We ran TASK on an O vacancy with added 2 H near the interface of La-doped HfO2/SiO2 on Si(001) (0.2 Å into the amorphous HfO2 from interface 2, the first interface of SiO2 with HfO2) (remark: one site in one model; shallow levels aren't counted) and found that its stable charge state q for E_F = E_V (Si) is 2 e and its stable charge q with the Fermi energy at the bottom of the Si conduction band is 0.00 e.